Calculated properties

Crystal & Symmetry & Case & Functional & Remark & Result \\
\hline
WMoSe2Te2 & P3m1 & Vac_W (q = 0) center, 24-atom cell, chemical potentials of the pure elements & LDA & doubtful: it includes the strain energy of another functional's geometry & formation energy 2.95 eV \\
MnNiAs2O6 & R3m & - & GGA-PBEsol & - & net magnetization 0.50 μ_B/atom \\
W2AuAl5 & P4/mmm & Zn_Au center, 1/4 substitution & RPBE & - & density of electronic states g(E) within roughly 0.4 eV on either side of the Fermi level 0.254 states/eV per atom \\
NbRuO4 & P21/c & - & rSCAN & - & net magnetization 0.17 μ_B/atom \\
24H-CdI2 & - & 2D form, 2 monolayers & r2SCAN+D3(BJ) & - & effective mass of electrons 0.46 m0 \\
TiSiC2 & P63mc & - & PET-OMAD-S (machine-learned potential) & - & volume 11.6 Å³ per atom \\
BiSb3Se2Te4 & Cm & 2D form, 2 monolayers & HSE & - & calculated smallest valence-to-conduction band gap at the same k-point 0.712 eV \\
Cu3Au-type MnPt3 & - & (111) slab, film thickness 6.7 Å & GGA-PBE & - & density of electronic states g(E) within roughly 0.2 eV on either side of the Fermi level 1.104 states/eV per atom; spin polarisation near the Fermi level 4.16 %; maximum local spin moment 3.887 μB \\
Ag3Cd & P63/mmc & - & GGA-PBEsol & doubtful & density of electronic states g(E) within roughly 0.2 eV on either side of the Fermi level 0.245 states/eV per atom \\
GaN & - & (110) thin film, slab thickness of about 8 Å & LAK & - & IP 6.01 eV \\
MgSc4CdAl2 & R-3m & In substituting for Mg, 1 in 4 & GGA-PBE & doubtful: it includes the strain energy of another functional's geometry & substitution energy E_sub -0.54 eV \\
SrSiN2 & P21/c & (010) slab, film thickness 10.9 Å & GGA-PBE & - & IP 3.61 eV \\